Calculated properties

At the r²SCAN with the gap of HSE06, with independent particles level, Ba3GaN3H2 (P21) shows an Im(ñ) of the film at 193 nm of 1.41 and a film refractive index at 193 nm of 2.20. At the r²SCAN with the coupling to phonons level, Y6Al2N (Fm-3m) shows an electronic heat capacity coefficient calculated with r2SCAN, after any correction for spin-orbit interaction of 31.75 mJ/(mol K²). According to r²SCAN, LuBi3O6 (P21/c) has a B0 of 118 GPa. At the r²SCAN+rVV10 level, LaIn14As (P4/mmm) shows a volume per atom of 26 Å³/atom. According to PBEsol, TaMo8Fe (P4/m) has an electron-phonon resistivity at 300 K along the direction of highest conductivity of 10.37 micro-ohm cm, a mean spin polarization of the phonon-limited electrical conductivity of -47 %, a magnitude of the average transport spin polarization (electron–phonon scattering only) of 47 % and a maximum current spin polarization in any direction (electron–phonon scattering only) of 51 %. At the r²SCAN+rVV10 level, the (010) surface plane of KSbS2 (C2/c) shows a γ_surf of 0.3 J/m². At the r²SCAN level, Zr3TiN4 (P-3m1) shows a shear modulus of 174 GPa and a Young's modulus (Y) of 428 GPa. At the Boltzmann equation in r²SCAN+rVV10 level, Pb3Te2Se (P-3m1) (temperature: 300) shows a direction-averaged lattice contribution to the thermal conductivity at 300 K from Boltzmann transport theory at the r2SCAN level of 1.19 W/(m·K), a worst-direction phonon thermal conductivity kph at 300 K (Boltzmann transport, r2SCAN) of 1.15 W/(m·K), an anisotropy factor κ_lat(max)/κ_lat(min) at T = 300 K from the BTE with the r2SCAN meta-GGA of 1.11, a ⟨Γ/ω⟩ (phonon BTE, r2SCAN, 300 K) of 7.30 % and a coherence fraction κC/(κP + κC) at 300 K from r2SCAN BTE calculations of 22.19 %. According to HSE06, RbScS2 (R-3m) has a formation enthalpy of -1.9 eV atom⁻¹. According to PBEsol, ScAsS (P3m1) has a volume per atom of 20 Å³/atom. According to TASK, 2H-silicon carbide (P63mc) has a computed direct–fundamental bandgap difference (TASK) of 2.03 eV. At the r²SCAN level, the (100) surface plane of CoNiGe4 (P4/mmm) (without spin polarization) shows an electron work function of 4.7 eV.